First-principles data

We ran transition-state theory on rev-vdW-DF2//r²SCAN+rVV10 on the etch step (*O)2SiF(OH) + HF(g) + NH3(g) → (*O)SiF2(OH) + *OH + NH3(g) (HF breaking the Si-O back bond, with NH3 as the proton's relay) on α-quartz SiO2(0001) with a geminal silanol density of 9.7 × 10^14 OH/cm² (1.44 nm² supercell) (remark: r2SCAN+rVV10 missed its lab check on barriers) and found that its log10 k (k in s⁻¹) at 25 °C, starting from the adsorbed state is -8.9, its log10 k (k in s⁻¹) at 250 °C, starting from the adsorbed state is 0.3 and its log10 k (k in s⁻¹) at 600 °C, starting from the adsorbed state is 5.3.